InAlPAs [R3m], -1% biaxial strain in the (10-10) plane; PET-MAD-S 1.6 (machine-learned potential); total energy per atom referenced to zero strain: 1.963 meV atom⁻¹; mean biaxial stress (tension positive): -1.290 GPa